Computed values

| crystal | symmetry | system | functional | remark | isotropic ²⁹Si hyperfine coupling a [MHz] | axial ²⁹Si hyperfine coupling b (A∥ = a + 2b) [MHz] |
|---|---|---|---|---|---|---|
| diamond cubic Si | Fd-3m | interstitial Nb, charge +1, spin 1, about C3v symmetry, nucleus: Si with 4 Si at 2.33 to 2.44 Å and 1 Nb at 2.49 Å, 2.49 Å from the atom with the most spin, mean of 3 alike | r²SCAN on HSE06 geometries | sensitive to the k-mesh; the isotropic part lacks core polarization | 13.2 | 0.91 |
| 4H-SiC | - | oxygen–aluminum complex (O_i–Al_Si), 4H polytype, charge 0, spin 1/2, on the quasi-cubic site of Si, about Cs symmetry, nucleus: Si with 1 O at 1.67 Å and 3 C at 1.83 to 1.85 Å, 2.63 Å from the atom with the most spin | r²SCAN on HSE06 geometries | the isotropic part lacks core polarization | -49.5 | -3.73 |
| beta-Si3N4 | - | vacancy–silicon complex (V_N–Si_N), charge +1, spin 1/2, on the N site with 3 Si at a mean 1.73 Å and the N site with 3 Si at a mean 1.74 Å, about C1 symmetry, nucleus: Si with 3 N at 1.73 to 1.74 Å, 3.02 Å from the atom with the most spin | PBEsol on HSE06 geometries | the isotropic part lacks core polarization | -277 | -21.3 |
| orthorhombic Si2N2O | Cmc2_1, orthorhombic | hydrogen–oxygen complex (H_i–O_N), charge +1, spin 1/2, about C1 symmetry, nucleus: Si with 1 O at 1.62 Å and 3 N at 1.72 to 1.73 Å, 2.85 Å from the atom with the most spin | DD-PBE0 on HSE06 geometries | this charge is never the stable one; the isotropic part lacks core polarization | -1.18 | -0.54 |
| quartz (SiO2) | P3_221, trigonal | nitrogen–arsenic complex (N_O–As_Si), charge -1, spin 1/2, about C1 symmetry, nucleus: Si with 4 O at 1.61 to 1.62 Å, 3.14 Å from the atom with the most spin | HSE06 | this charge is never the stable one; the isotropic part lacks core polarization | -24.2 | -1.35 |
| zinc-blende SiGe | - | silicon vacancy, an ordered alloy, charge -1, spin 3/2, about Td symmetry, nucleus: Si with 4 Ge at 2.40 to 2.41 Å, 6.17 Å from the atom with the most spin, mean of 12 alike | r²SCAN on HSE06 geometries | the isotropic part lacks core polarization | -4.30 | -0.76 |